Relaxed structures from a DFT study of a Si vacancy near the interface of Si4O5N2 on Si(001)

They can include metastable forms and reference structures, such as a clean host or a free molecule. Learned potentials proposed many of the starting structures, and made any amorphous part.

A periodic cell (H6N22O54Si153), relaxed in r2SCAN:
235
Lattice="11.5491 0 0 0 11.5491 0 -0.5436 -0.5228 28.8671" pbc="T T T"
O 10.902 7.291 0.156
O 0.395 11.357 0.326
O 3.303 11.328 0.353
Si 10.299 11.427 0.522
Si 9.301 3.851 0.582
O 5.152 6.031 0.616
Si 4.949 11.256 0.646
Si 2.192 3.569 0.674
Si 4.578 7.544 0.67
Si 5.187 3.291 0.845
Si 9.462 7.455 1.002
Si 2.275 7.596 1.038
Si 1.844 11.358 1.15
Si 9.562 1.8 1.838
O 5.559 8.08 1.856
Si 9.553 9.58 1.984
Si 5.47 5.242 2.063
Si 1.794 5.535 2.053
Si 5.484 1.466 2.158
Si 9.381 5.528 2.242
Si 1.834 1.838 2.26
Si 5.539 9.668 2.314
Si 1.817 9.428 2.409
Si 7.583 1.727 3.297
Si 11.349 1.869 3.45
Si 7.396 5.606 3.447
Si 7.621 9.65 3.427
Si 3.65 5.566 3.537
Si 11.399 5.568 3.461
Si 11.336 9.458 3.548
Si 3.695 1.73 3.658
Si 3.691 9.569 3.768
Si 7.496 3.656 4.777
Si 7.505 7.606 4.754
Si 11.357 11.453 4.822
Si 7.585 -0.064 4.855
Si 3.694 3.692 4.948
Si 11.368 3.715 4.906
Si 3.701 7.518 4.91
Si 11.354 7.504 4.857
Si 3.64 11.452 5.08
Si 9.475 -0.101 6.243
Si 9.404 3.71 6.227
Si 1.74 7.54 6.228
Si 9.414 7.532 6.202
Si 5.639 7.556 6.23
Si 1.667 -0.107 6.289
Si 1.743 3.692 6.279
Si 5.636 3.677 6.255
Si 5.654 11.428 6.256
Si 5.617 1.768 7.631
Si 9.45 1.795 7.633
Si 1.75 5.638 7.628
Si 5.639 5.627 7.604
Si 9.415 5.634 7.631
Si 1.712 9.483 7.576
Si 5.612 9.487 7.595
Si 9.443 9.486 7.574
Si 1.724 1.786 7.654
Si 3.645 9.507 8.922
Si 3.677 1.754 8.971
Si 7.516 1.762 8.995
Si 11.374 1.78 9.013
Si -0.169 5.616 9.004
Si 3.695 5.638 8.983
Si 7.501 5.652 9.029
Si 7.522 9.503 8.968
Si 11.37 9.493 8.959
Si 3.656 -0.162 10.347
Si 3.705 3.671 10.322
Si 7.529 3.683 10.33
Si -0.192 7.59 10.324
Si 3.634 7.615 10.318
Si -0.153 -0.154 10.377
Si 7.495 -0.152 10.387
Si -0.102 3.668 10.388
Si 7.45 7.621 10.372
Si 9.472 3.648 11.641
Si 9.452 -0.143 11.706
Si 5.611 3.708 11.693
Si 1.724 7.539 11.716
Si 9.42 7.609 11.65
Si 1.784 -0.175 11.782
Si 5.536 -0.129 11.761
Si 1.859 3.571 11.779
Si 5.487 7.76 11.757
Si 9.477 5.616 12.864
Si 5.529 5.735 12.888
Si 1.772 5.556 13.011
Si 5.62 1.791 13.104
Si 9.552 1.772 13.071
Si 1.709 9.445 13.148
Si 9.33 9.499 13.071
Si 1.967 1.651 13.295
Si 5.393 9.659 13.349
Si 7.516 5.817 14.067
Si -0.216 5.403 14.263
Si 7.594 1.78 14.363
Si 3.705 5.672 14.354
Si 11.26 9.396 14.374
Si -0.087 1.667 14.484
Si 7.465 9.676 14.548
Si 3.987 1.648 14.822
Si 3.353 9.584 14.883
Si 7.334 3.896 15.3
Si -0.144 7.345 15.504
Si 7.522 7.597 15.612
Si 3.666 3.802 15.8
Si -0.186 11.252 15.809
Si -0.253 3.576 15.854
Si 3.687 7.468 15.931
Si 7.659 0.058 16.02
H 2.448 0.984 16.508
Si 9.079 3.875 16.745
Si 1.949 11.131 16.734
Si 5.644 4.51 16.839
Si 9.491 7.095 16.771
Si 1.646 6.834 16.922
Si 1.713 4.346 17.047
Si 5.77 6.852 16.957
Si 5.521 0.284 17.062
N 9.299 5.441 17.405
Si 9.688 -0.048 17.475
O 8.305 2.794 17.782
O 5.097 10.363 17.781
O 1.294 7.801 18.21
N 5.623 1.46 18.39
O 6.095 4.065 18.395
N 9.814 7.637 18.404
O 10.193 1.128 18.523
O 2.024 3.686 18.524
O 6.274 7.042 18.514
O 9.497 10.234 18.466
Si 6.909 2.677 18.615
Si 9.725 6.012 18.936
Si 1.855 -0.102 19.209
O 3.409 8.732 19.326
Si 4.399 10.031 19.258
O 11.153 5.442 19.447
Si 9.438 8.93 19.418
N 3.546 -0.041 19.532
Si 1.823 8.372 19.617
N 1.056 1.448 19.781
Si 4.532 1.357 19.768
Si 7.161 7.074 19.874
Si 10.882 1.308 19.994
Si 1.927 3.016 19.992
N 7.855 8.66 19.995
N 1.211 9.982 20.007
O 7.408 2.335 20.104
N 8.503 5.93 20.107
O 5.47 9.765 20.432
N 3.47 2.523 20.584
O 1.419 7.093 20.643
O 7.589 -0.287 20.79
Si 0.474 5.704 20.799
O 10.419 9.02 20.761
O 10.653 -0.009 20.894
O 10.195 2.486 20.889
O 1.317 4.267 20.942
H 6.169 6.856 20.928
Si 7.007 9.762 20.958
Si 7.059 1.192 21.22
Si -0.051 10.193 21.162
N 5.374 1.155 21.312
Si 9.031 5.665 21.717
N 10.773 5.897 22.014
H 2.918 0.489 22.073
Si 3.884 1.59 22.064
Si 9.28 2.677 22.246
O 8.661 4.165 22.195
O 8.015 1.663 22.437
O 8.096 6.716 22.532
O 7.154 9.262 22.51
O 0.593 10.366 22.652
Si 7.183 7.824 23.275
O 5.609 7.389 23.372
O 3.962 2.033 23.634
O 10.181 2.464 23.564
Si 10.965 6.184 23.709
H 1.229 4.716 23.752
O 10.805 7.765 24.076
Si 1.022 10.895 24.153
H 7.047 4.415 24.327
N 0.857 5.473 24.311
O 3.217 8.099 24.347
O 2.524 -0.059 24.378
O 9.634 5.562 24.428
O 0.053 0.557 24.593
Si 4.693 7.511 24.701
Si 3.59 1.05 24.919
Si 10.497 1.677 24.937
N 7.818 7.786 24.876
N 0.879 9.502 25.133
N 7.096 4.982 25.162
Si 8.374 6.12 25.29
O 4.918 0.285 25.439
O 4.581 6.036 25.403
Si 10.907 8.772 25.351
O 9.785 9.928 25.448
O 9.222 0.936 25.61
Si 2.191 8.512 25.557
N 5.37 8.632 25.822
O 11.028 2.783 25.981
Si 1.342 5.557 25.97
Si 7.053 8.854 26.016
N 7.271 10.576 26.03
O 3.034 1.971 26.129
Si 5.729 5.157 26.179
O 1.801 7.085 26.224
Si 8.901 11.034 26.258
O 2.468 4.479 26.407
Si 5.932 -0.065 26.674
O 10.888 7.929 26.726
O 2.955 9.383 26.673
N 5.096 3.684 26.809
N 8.863 6.187 26.916
Si 3.4 3.299 27.025
N -0.008 5.262 27.006
Si 4.454 9.109 27.185
O 6.489 1.312 27.326
Si -0.4 3.621 27.353
O 6.292 6.045 27.428
Si 10.451 6.523 27.418
O 7.456 8.397 27.531
Si 7.627 6.815 27.937
N 5.097 10.548 27.897
O 9.225 11.029 27.853
Si 6.073 2.767 27.951
O 0.71 2.849 28.226
O 4.382 7.895 28.235
O 9.869 3.595 28.308
O 7.421 3.464 28.509
H 1.204 7.313 28.552
N 3.184 2.994 28.742

A periodic cell (H6N22O54Si153, charge +2), relaxed in HSE06:
235
Lattice="11.5491 0 0 0 11.5491 0 -0.5436 -0.5228 28.8671" pbc="T T T"
O 10.915 7.293 0.17
O 3.293 11.347 0.349
O 0.385 11.376 0.337
Si 10.294 11.435 0.52
Si 9.299 3.846 0.575
O 5.14 6.044 0.619
Si 4.934 11.261 0.625
Si 2.196 3.572 0.66
Si 4.565 7.553 0.679
Si 5.182 3.298 0.831
Si 9.471 7.458 0.998
Si 2.263 7.604 1.036
Si 1.838 11.373 1.141
Si 9.555 1.807 1.835
O 5.526 8.086 1.883
Si 1.786 5.54 2.038
Si 9.544 9.592 1.965
Si 5.47 1.472 2.145
Si 5.454 5.25 2.051
Si 9.371 5.53 2.231
Si 1.829 1.853 2.254
Si 5.516 9.682 2.298
Si 1.804 9.442 2.394
Si 7.569 1.746 3.27
Si 11.338 1.891 3.434
Si 7.379 5.626 3.419
Si 11.389 5.581 3.437
Si 7.604 9.675 3.388
Si 3.634 5.585 3.519
Si 11.321 9.481 3.524
Si 3.688 1.751 3.645
Si 3.672 9.596 3.752
Si 7.473 3.678 4.741
Si 7.476 7.636 4.701
Si 11.338 -0.074 4.793
Si 7.56 -0.043 4.817
Si 11.332 7.524 4.817
Si 3.679 3.716 4.928
Si 11.349 3.74 4.886
Si 3.679 7.541 4.879
Si 3.619 -0.072 5.063
Si 9.379 7.564 6.136
Si 5.639 -0.093 6.222
Si 9.446 -0.076 6.198
Si 1.725 3.721 6.25
Si 5.625 3.709 6.225
Si 9.373 3.745 6.187
Si 1.712 7.566 6.184
Si 5.621 7.588 6.184
Si 1.641 -0.078 6.256
Si 1.682 9.508 7.526
Si 5.593 9.513 7.549
Si 9.397 9.506 7.512
Si 1.698 1.815 7.616
Si 5.603 1.799 7.591
Si 9.409 1.821 7.577
Si 1.721 5.674 7.587
Si 5.622 5.668 7.558
Si 9.358 5.689 7.569
Si 3.659 1.8 8.914
Si 11.329 1.827 8.945
Si 3.678 5.682 8.922
Si 11.318 5.651 8.915
Si 3.619 9.537 8.858
Si 7.495 9.528 8.93
Si 11.324 9.518 8.882
Si 7.496 1.797 8.959
Si 7.469 5.715 8.999
Si 11.278 7.623 10.241
Si 3.653 -0.128 10.262
Si 7.477 -0.131 10.338
Si 11.295 -0.131 10.276
Si 3.669 3.725 10.252
Si 7.504 3.736 10.267
Si 11.346 3.729 10.296
Si 3.634 7.658 10.258
Si 7.407 7.68 10.374
Si 1.732 -0.071 11.615
Si 1.755 3.682 11.617
Si 9.411 3.674 11.615
Si 5.587 3.777 11.604
Si 1.696 7.524 11.592
Si 9.396 7.639 11.636
Si 5.519 -0.078 11.698
Si 9.412 -0.122 11.692
Si 5.429 7.85 11.776
Si 9.453 5.642 12.838
Si 5.522 5.782 12.831
Si 1.392 9.5 12.77
Si 5.57 1.864 12.987
Si 1.701 5.594 12.962
Si 1.735 1.791 13.057
Si 9.426 1.795 13.056
Si 9.366 9.518 13.066
Si 5.405 9.808 13.388
Si 7.489 5.822 14.036
Si 3.678 5.596 14.245
Si -0.25 5.426 14.251
Si -0.192 1.703 14.423
Si 3.697 1.751 14.387
Si 7.468 1.75 14.384
Si -0.225 9.432 14.438
Si 7.5 9.694 14.571
Si 7.319 3.903 15.262
Si -0.131 7.345 15.519
Si 3.972 11.237 15.524
Si 7.558 7.581 15.585
Si 3.58 3.739 15.722
Si -0.121 -0.217 15.811
Si 11.237 3.591 15.817
Si 7.69 0.023 16.078
Si 3.763 6.985 16.131
Si 9.037 3.869 16.749
H 2.135 1.438 16.849
Si 5.584 4.403 16.785
Si 9.496 7.071 16.804
Si 1.939 -0.058 16.889
Si 1.665 4.279 17.046
Si 1.603 6.798 16.994
Si 5.907 6.778 17.012
Si 5.639 -0.094 17.278
N 9.3 5.421 17.427
Si 9.734 -0.055 17.483
O 8.269 2.743 17.728
O 5.374 10.065 18.155
O 5.998 3.895 18.306
O 1.358 7.796 18.253
N 5.639 1.296 18.382
N 9.794 7.616 18.421
O 9.512 10.204 18.433
O 10.241 1.116 18.524
O 1.99 3.627 18.504
Si 6.883 2.551 18.576
O 6.363 6.901 18.552
Si 9.73 5.993 18.972
Si 1.888 -0.128 19.304
Si 9.424 8.927 19.431
O 11.167 5.434 19.458
O 3.442 8.619 19.513
Si 4.457 9.892 19.518
N 3.592 -0.156 19.577
Si 1.84 8.327 19.706
Si 4.553 1.27 19.776
N 1.078 1.414 19.853
Si 10.901 1.284 20.02
Si 1.944 2.974 20
Si 7.202 7.042 19.95
N 7.84 8.651 20.017
N 1.225 9.946 20.039
O 7.407 2.275 20.063
N 8.531 5.905 20.152
N 3.498 2.47 20.542
O 1.409 7.049 20.684
O 7.576 -0.329 20.796
Si 0.476 5.659 20.829
O 10.421 9.003 20.75
O 5.443 9.664 20.768
O 10.644 -0.049 20.874
O 10.201 2.456 20.896
O 1.339 4.233 20.926
H 6.172 6.833 20.966
Si 7.038 9.722 21.072
Si 7.069 1.159 21.216
Si -0.054 10.169 21.182
N 5.389 1.126 21.313
Si 9.053 5.626 21.768
N 10.789 5.853 22.041
H 2.935 0.473 22.067
Si 3.904 1.572 22.063
O 8.671 4.124 22.209
Si 9.294 2.641 22.261
O 8.024 1.636 22.42
O 8.108 6.682 22.552
O 7.321 9.246 22.598
O 0.583 10.369 22.66
Si 7.233 7.798 23.329
O 5.647 7.421 23.375
O 3.977 2.021 23.622
O 10.194 2.416 23.566
Si 10.98 6.162 23.739
H 1.207 4.662 23.795
O 10.816 7.742 24.087
Si 1.03 10.884 24.168
N 0.87 5.453 24.326
O 3.24 8.081 24.347
O 2.53 -0.058 24.361
H 7.091 4.355 24.367
O 9.642 5.539 24.437
O 0.065 0.538 24.625
Si 4.718 7.506 24.701
Si 3.602 1.04 24.912
N 7.837 7.745 24.926
Si 10.503 1.651 24.955
N 0.894 9.479 25.124
N 7.121 4.95 25.181
Si 8.392 6.085 25.322
O 4.926 0.268 25.426
O 4.619 6.024 25.384
Si 10.921 8.753 25.362
O 9.797 9.903 25.468
O 9.224 0.908 25.609
Si 2.209 8.492 25.55
N 5.384 8.616 25.836
O 11.011 2.773 25.988
Si 1.354 5.545 25.982
Si 7.064 8.832 26.043
N 7.277 10.553 26.041
O 3.055 1.966 26.116
Si 5.747 5.145 26.18
O 1.815 7.071 26.223
Si 8.907 11.012 26.264
O 2.481 4.469 26.404
Si 5.934 -0.08 26.665
O 10.908 7.907 26.732
O 2.964 9.366 26.666
N 5.106 3.678 26.809
N 8.885 6.162 26.942
Si 3.412 3.292 27.015
N 0.007 5.247 27.021
Si 4.458 9.101 27.186
O 6.478 1.298 27.319
Si -0.4 3.609 27.357
O 6.308 6.031 27.431
Si 10.47 6.51 27.434
O 7.465 8.381 27.555
Si 6.075 2.753 27.94
Si 7.639 6.798 27.943
N 5.092 10.545 27.892
O 9.221 11.028 27.859
O 0.707 2.835 28.228
O 9.877 3.589 28.32
O 4.384 7.91 28.258
O 7.42 3.437 28.512
H 1.202 7.319 28.547
N 3.184 2.996 28.732

A periodic cell (H6N22O54Si153, charge +1, net moment 1 μB), relaxed in HSE06:
235
Lattice="11.5491 0 0 0 11.5491 0 -0.5436 -0.5228 28.8671" pbc="T T T"
O 10.918 7.289 0.167
O 0.386 11.375 0.338
O 3.293 11.345 0.35
Si 10.294 11.433 0.523
Si 9.3 3.843 0.577
O 5.136 6.043 0.621
Si 4.934 11.259 0.628
Si 2.196 3.572 0.663
Si 4.564 7.553 0.682
Si 5.18 3.297 0.832
Si 9.476 7.456 0.999
Si 2.263 7.605 1.042
Si 1.838 11.373 1.146
Si 9.557 1.805 1.839
O 5.531 8.086 1.88
Si 1.789 5.539 2.043
Si 9.547 9.59 1.97
Si 5.47 1.472 2.147
Si 5.454 5.249 2.054
Si 9.373 5.529 2.231
Si 1.831 1.852 2.257
Si 5.517 9.681 2.302
Si 1.805 9.443 2.4
Si 7.569 1.745 3.276
Si 11.341 1.891 3.441
Si 7.381 5.624 3.423
Si 11.39 5.58 3.442
Si 7.606 9.674 3.394
Si 3.636 5.583 3.526
Si 11.322 9.481 3.532
Si 3.69 1.75 3.65
Si 3.674 9.595 3.757
Si 7.475 3.677 4.748
Si 7.479 7.633 4.708
Si 11.339 -0.074 4.802
Si 7.563 -0.043 4.825
Si 11.335 7.523 4.825
Si 3.682 3.714 4.936
Si 11.351 3.74 4.894
Si 3.682 7.54 4.886
Si 3.623 -0.074 5.069
Si 9.381 7.564 6.146
Si 5.641 -0.093 6.231
Si 9.448 -0.074 6.21
Si 5.627 3.709 6.235
Si 9.375 3.746 6.196
Si 1.716 7.564 6.193
Si 5.624 7.587 6.193
Si 1.645 -0.079 6.265
Si 1.728 3.721 6.258
Si 1.687 9.506 7.536
Si 9.4 9.507 7.524
Si 1.702 1.814 7.626
Si 5.606 1.799 7.601
Si 9.413 1.825 7.589
Si 1.725 5.673 7.598
Si 5.624 5.668 7.57
Si 9.36 5.689 7.579
Si 5.597 9.513 7.56
Si 3.663 1.799 8.927
Si 11.32 5.649 8.925
Si 3.681 5.684 8.937
Si 3.624 9.535 8.87
Si 7.498 9.528 8.943
Si 11.33 9.514 8.893
Si 7.499 1.803 8.971
Si 11.335 1.828 8.958
Si 7.471 5.72 9.013
Si 3.663 -0.131 10.275
Si 7.485 -0.125 10.346
Si 11.308 -0.133 10.287
Si 3.674 3.725 10.266
Si 7.502 3.742 10.282
Si 11.353 3.73 10.311
Si 11.282 7.617 10.252
Si 3.64 7.66 10.277
Si 7.401 7.685 10.393
Si 1.744 -0.073 11.632
Si 1.763 3.689 11.636
Si 9.414 3.674 11.624
Si 5.586 3.796 11.626
Si 1.696 7.512 11.605
Si 9.398 7.632 11.645
Si 5.532 -0.072 11.71
Si 9.423 -0.129 11.697
Si 5.427 7.857 11.807
Si 1.381 9.492 12.776
Si 9.447 5.638 12.853
Si 5.495 5.791 12.872
Si 5.578 1.873 12.992
Si 1.732 5.594 12.993
Si 1.755 1.794 13.071
Si 9.441 1.787 13.058
Si 9.365 9.512 13.072
Si 5.398 9.835 13.421
Si 7.483 5.816 14.05
Si -0.244 5.431 14.248
Si 3.676 5.679 14.336
Si -0.178 1.71 14.429
Si 7.485 1.744 14.378
Si 3.716 1.782 14.41
Si -0.23 9.413 14.448
Si 7.503 9.666 14.583
Si 7.326 3.883 15.269
Si -0.125 7.335 15.54
Si 3.997 11.233 15.498
Si 7.516 7.56 15.621
Si 3.608 3.776 15.735
Si -0.108 -0.223 15.803
Si -0.28 3.6 15.825
Si 3.736 7.375 15.994
Si 7.702 0.011 16.068
Si 9.058 3.859 16.736
H 2.159 1.422 16.839
Si 5.619 4.411 16.793
Si 9.483 7.067 16.788
Si 1.962 -0.074 16.867
Si 1.694 4.32 17.045
Si 1.674 6.823 16.953
Si 5.805 6.758 16.997
Si 5.65 -0.097 17.268
N 9.3 5.413 17.419
Si 9.743 -0.061 17.473
O 8.294 2.728 17.721
O 1.36 7.775 18.25
O 5.384 10.07 18.159
O 6.03 3.891 18.323
N 5.651 1.293 18.375
N 9.791 7.61 18.413
O 9.517 10.202 18.431
O 10.251 1.106 18.521
O 1.994 3.639 18.505
O 6.317 6.917 18.54
Si 6.905 2.545 18.565
Si 9.725 5.988 18.957
Si 1.895 -0.133 19.285
Si 9.422 8.918 19.419
O 11.155 5.423 19.461
O 3.443 8.62 19.518
Si 4.46 9.891 19.512
N 3.597 -0.155 19.576
Si 1.84 8.319 19.688
Si 4.561 1.271 19.763
N 1.087 1.412 19.844
Si 7.18 7.039 19.912
Si 10.912 1.279 20.011
Si 1.948 2.978 19.988
N 7.837 8.643 20.006
N 1.226 9.943 20.026
O 7.433 2.253 20.052
N 8.519 5.905 20.138
N 3.502 2.468 20.538
O 1.404 7.048 20.685
O 10.417 9.002 20.745
O 7.583 -0.342 20.803
Si 0.474 5.657 20.819
O 5.442 9.662 20.769
O 10.653 -0.047 20.878
O 10.213 2.451 20.894
O 1.339 4.231 20.929
H 6.181 6.832 20.962
Si 7.038 9.709 21.062
Si 7.078 1.15 21.206
Si -0.051 10.163 21.166
N 5.398 1.13 21.305
Si 9.046 5.622 21.746
Si 3.91 1.569 22.049
N 10.783 5.85 22.036
H 2.947 0.465 22.064
Si 9.297 2.636 22.249
O 8.675 4.119 22.199
O 8.029 1.631 22.416
O 8.109 6.661 22.566
O 7.321 9.231 22.591
O 0.585 10.357 22.653
Si 7.233 7.786 23.321
O 5.646 7.41 23.377
O 3.979 2.015 23.615
O 10.191 2.415 23.564
Si 10.973 6.156 23.729
H 1.243 4.697 23.765
O 10.809 7.737 24.085
Si 1.029 10.877 24.155
N 0.867 5.452 24.322
O 3.24 8.075 24.349
O 2.527 -0.064 24.36
H 7.089 4.356 24.365
O 9.649 5.532 24.45
O 0.062 0.529 24.618
Si 4.719 7.501 24.701
Si 3.602 1.036 24.902
Si 10.502 1.646 24.947
N 7.834 7.74 24.923
N 0.893 9.473 25.119
N 7.122 4.946 25.183
Si 8.393 6.083 25.32
O 4.924 0.263 25.424
O 4.619 6.021 25.389
Si 10.92 8.747 25.356
Si 2.207 8.486 25.549
O 9.796 9.897 25.471
O 9.226 0.903 25.609
N 5.383 8.613 25.836
O 11.014 2.762 25.988
Si 1.351 5.54 25.975
Si 7.064 8.828 26.039
N 7.277 10.55 26.042
O 3.058 1.963 26.111
Si 5.749 5.142 26.182
O 1.815 7.065 26.223
Si 8.907 11.008 26.265
O 2.479 4.464 26.4
Si 5.931 -0.084 26.663
O 10.908 7.902 26.728
O 2.962 9.361 26.665
N 5.105 3.675 26.81
N 8.883 6.161 26.943
Si 3.411 3.288 27.012
N 0.005 5.242 27.015
Si 4.457 9.098 27.186
O 6.474 1.295 27.318
Si -0.402 3.604 27.353
O 6.309 6.026 27.434
Si 10.47 6.506 27.431
O 7.463 8.378 27.553
Si 6.073 2.749 27.943
Si 7.64 6.797 27.944
N 5.089 10.542 27.892
O 9.222 11.025 27.86
O 0.705 2.835 28.23
O 9.873 3.584 28.314
O 4.381 7.906 28.257
O 7.42 3.43 28.514
H 1.204 7.318 28.552
N 3.183 2.993 28.73

A periodic cell (H6N22O54Si153), relaxed in HSE06:
235
Lattice="11.5491 0 0 0 11.5491 0 -0.5436 -0.5228 28.8671" pbc="T T T"
O 10.913 7.29 0.164
O 3.286 11.34 0.346
O 0.381 11.373 0.337
Si 10.289 11.432 0.528
Si 9.299 3.84 0.579
O 5.129 6.042 0.619
Si 4.927 11.258 0.631
Si 2.192 3.571 0.667
Si 4.559 7.553 0.681
Si 5.175 3.297 0.836
Si 9.472 7.456 1.001
Si 2.259 7.604 1.048
Si 1.833 11.372 1.148
Si 9.553 1.803 1.844
O 5.533 8.088 1.871
Si 1.785 5.537 2.048
Si 9.543 9.588 1.976
Si 5.464 1.47 2.147
Si 5.45 5.25 2.056
Si 9.37 5.528 2.233
Si 1.826 1.85 2.26
Si 5.513 9.681 2.305
Si 1.8 9.443 2.405
Si 7.562 1.741 3.279
Si 11.337 1.889 3.447
Si 7.376 5.623 3.424
Si 11.386 5.578 3.449
Si 7.6 9.671 3.4
Si 3.634 5.581 3.531
Si 11.318 9.48 3.539
Si 3.685 1.747 3.655
Si 3.671 9.591 3.761
Si 7.466 3.674 4.748
Si 7.475 7.631 4.715
Si 11.335 -0.076 4.812
Si 7.558 -0.046 4.832
Si 11.331 7.521 4.833
Si 3.677 3.711 4.942
Si 11.345 3.738 4.9
Si 3.677 7.538 4.894
Si 3.618 -0.077 5.075
Si 5.636 -0.096 6.24
Si 9.442 -0.077 6.218
Si 5.622 3.707 6.242
Si 9.362 3.742 6.196
Si 1.712 7.564 6.203
Si 5.619 7.585 6.202
Si 9.376 7.563 6.154
Si 1.642 -0.083 6.276
Si 1.723 3.719 6.265
Si 9.4 9.504 7.536
Si 1.695 1.813 7.634
Si 5.6 1.796 7.61
Si 9.407 1.827 7.592
Si 1.718 5.67 7.606
Si 5.618 5.666 7.58
Si 9.352 5.681 7.58
Si 1.682 9.504 7.553
Si 5.588 9.511 7.572
Si 3.656 1.791 8.936
Si 3.675 5.688 8.948
Si 11.307 5.653 8.927
Si 3.62 9.533 8.891
Si 11.323 9.51 8.91
Si 7.494 1.799 8.979
Si 11.323 1.817 8.964
Si 7.466 5.724 9.021
Si 7.493 9.527 8.95
Si 3.641 -0.129 10.299
Si 11.328 -0.129 10.301
Si 3.666 3.722 10.269
Si 7.501 3.741 10.287
Si 11.352 3.727 10.306
Si 11.296 7.603 10.262
Si 3.617 7.655 10.302
Si 7.483 -0.129 10.36
Si 7.397 7.688 10.409
Si 1.757 3.681 11.642
Si 9.417 3.674 11.628
Si 5.583 3.798 11.627
Si 1.67 7.556 11.629
Si 9.402 7.64 11.645
Si 1.724 -0.134 11.659
Si 5.524 -0.076 11.716
Si 9.429 -0.136 11.696
Si 5.415 7.871 11.822
Si 9.452 5.644 12.851
Si 5.495 5.795 12.871
Si 5.579 1.873 12.992
Si 1.733 5.606 12.97
Si 1.656 9.473 12.967
Si 1.76 1.767 13.052
Si 9.449 1.782 13.057
Si 9.388 9.514 13.089
Si 5.385 9.855 13.459
Si 7.486 5.818 14.046
Si -0.235 5.438 14.244
Si 3.67 5.674 14.327
Si -0.165 1.7 14.428
Si 7.49 1.744 14.374
Si 3.713 1.777 14.405
Si -0.193 9.417 14.396
Si 7.513 9.673 14.567
Si 7.328 3.884 15.265
Si -0.125 7.355 15.524
Si 4.025 11.219 15.478
Si 7.518 7.568 15.614
Si 3.611 3.771 15.726
Si -0.099 -0.246 15.794
Si -0.276 3.598 15.812
Si 3.731 7.378 15.974
Si 7.714 0.009 16.065
Si 9.065 3.86 16.726
Si 1.978 -0.077 16.843
H 2.183 1.418 16.838
Si 5.618 4.415 16.785
Si 9.489 7.069 16.772
Si 1.67 6.824 16.933
Si 1.696 4.323 17.031
Si 5.801 6.764 16.982
Si 5.656 -0.091 17.254
N 9.302 5.415 17.412
Si 9.757 -0.06 17.459
O 8.3 2.737 17.725
O 1.366 7.768 18.244
O 5.392 10.077 18.159
O 6.032 3.897 18.32
N 5.657 1.297 18.375
N 9.792 7.613 18.405
O 9.524 10.211 18.434
O 10.253 1.108 18.519
O 1.997 3.65 18.502
O 6.311 6.923 18.532
Si 6.908 2.552 18.558
Si 9.725 5.992 18.945
Si 1.899 -0.131 19.259
Si 9.427 8.922 19.407
O 11.151 5.425 19.46
O 3.446 8.625 19.516
Si 4.463 9.897 19.503
N 3.598 -0.151 19.576
Si 1.842 8.321 19.675
Si 4.564 1.274 19.753
N 1.091 1.416 19.836
Si 7.18 7.045 19.896
Si 10.917 1.28 20.002
Si 1.949 2.982 19.977
N 7.84 8.648 19.999
N 1.228 9.945 20.013
O 7.432 2.261 20.051
N 8.519 5.911 20.131
N 3.504 2.473 20.534
O 1.404 7.053 20.682
O 10.418 9.005 20.74
O 7.585 -0.338 20.806
Si 0.475 5.661 20.811
O 5.442 9.665 20.766
O 10.662 -0.041 20.881
O 10.219 2.451 20.893
O 1.341 4.235 20.927
H 6.188 6.841 20.955
Si 7.039 9.711 21.053
Si 7.077 1.155 21.199
Si -0.046 10.164 21.153
N 5.397 1.132 21.302
Si 9.046 5.625 21.733
Si 3.908 1.57 22.039
N 10.783 5.852 22.032
H 2.943 0.468 22.061
Si 9.298 2.637 22.241
O 8.679 4.122 22.193
O 8.028 1.635 22.412
O 8.11 6.655 22.568
O 7.319 9.229 22.585
O 0.589 10.351 22.646
Si 7.232 7.785 23.313
O 5.644 7.408 23.375
O 3.976 2.014 23.609
O 10.185 2.417 23.565
H 1.266 4.727 23.747
Si 10.97 6.156 23.723
O 10.801 7.738 24.081
Si 1.027 10.874 24.145
N 0.862 5.453 24.321
O 3.237 8.071 24.347
O 2.523 -0.064 24.359
H 7.085 4.361 24.361
O 9.65 5.531 24.454
O 0.057 0.525 24.609
Si 4.718 7.5 24.7
Si 3.6 1.037 24.896
Si 10.501 1.644 24.943
N 7.83 7.741 24.919
N 0.89 9.471 25.114
N 7.12 4.945 25.182
Si 8.391 6.084 25.317
O 4.92 0.262 25.422
O 4.619 6.02 25.388
Si 10.917 8.746 25.353
Si 2.203 8.484 25.546
O 9.793 9.896 25.474
O 9.226 0.901 25.61
N 5.379 8.614 25.834
O 11.016 2.756 25.987
Si 1.347 5.539 25.974
Si 7.06 8.828 26.036
N 7.273 10.551 26.041
O 3.057 1.964 26.107
Si 5.748 5.141 26.183
O 1.814 7.064 26.224
Si 8.904 11.008 26.268
O 2.477 4.463 26.397
Si 5.925 -0.085 26.664
O 10.908 7.9 26.724
O 2.959 9.362 26.659
N 5.103 3.675 26.811
N 8.879 6.163 26.94
Si 3.408 3.287 27.013
N 0 5.24 27.012
Si 4.452 9.096 27.185
O 6.468 1.294 27.318
Si -0.405 3.601 27.352
O 6.307 6.026 27.434
Si 10.466 6.505 27.429
O 7.459 8.378 27.549
Si 6.068 2.748 27.947
Si 7.638 6.798 27.945
N 5.084 10.54 27.891
O 9.217 11.023 27.862
O 0.703 2.836 28.231
O 4.372 7.9 28.25
O 9.867 3.58 28.308
O 7.418 3.427 28.514
H 1.201 7.314 28.557
N 3.179 2.992 28.729
